Computed values

With Tersoff (force field), we obtain for monoclinic Si3C [C2/m, No. 12] ((001)-plane biaxial strain: +0.75%) an E_strained − E_unstrained of 1.179 meV/atom and a ⟨σ∥⟩ (tension positive) of 1.720 GPa.
Calculations on In3GaP3As [Pm] (-0.75% biaxial strain in the (001) plane) with r2SCAN meta-GGA yield an E_strained − E_unstrained of 1.221 meV/atom and a ⟨σ∥⟩ (tension positive) of -1.053 GPa.